Crystal; Space group; Case; expt.; Theory; Remark; Result
Cd5SSe2Te2; Cm; (010) surface, 8.8 Å film; -; HISS; doubtful: it includes the strain energy of another functional's geometry; surface energy γ 0.30 J m⁻²
InCuSeS; Cc; -; -; PET-OMat-S (machine-learned potential); -; cell volume per atom 23.5 A^3/atom
Ta-Nb-W-Ru compound Ta2NbWRu2; Cmmm; (100) facet, 8.9 Å film; -; GGA-PBEsol; -; electron work function 4.68 eV
La5PSb4(100) slab; I4/mmm; 9.0 Å film; -; HSE06; -; theoretical direct band gap 0.668 eV
FeCo2PdB4 (iron cobalt palladium boride); P-1; -; -; PET-OMat-S (machine-learned potential); -; "Voigt–Reuss–Hill shear modulus 106.7 GPa; Hill Young's modulus EH 282.0 GPa; maximum zone-centre vibrational frequency of the computational cell 760.1 cm-1; mixing energy relative to CoPdB2 and FeCoB2 in the P21/c structure 14.13 meV atom⁻¹; Poisson's ratio (Hill) 0.322; longitudinal sound speed in the polycrystalline material 7.166 km/s"
AlB2-type TaB2; P6/mmm; (10-11) surface, 4.1 Å film; TaB2 (P6/mmm): work function = 4.06 eV (extrapolated to 0 K from linear high-temperature dependence); HSE06; -; electron work function 4.74 eV
Pt-Pd-Ni compound PtPdNi2; P4/mmm; v_Ni[0] defect, 32-atom cell; -; r²SCAN; -; "average DOS within approximately ±0.4 eV of the Fermi level 1.099 states/eV per atom; spin polarization near EF -61.68 %; max. atomic spin moment ms 0.957 μB"
WTaS3Te; -; Sb_Te defect in a sheet, 1 in 6; -; r²SCAN+D3(BJ); doubtful; electron work function 5.78 eV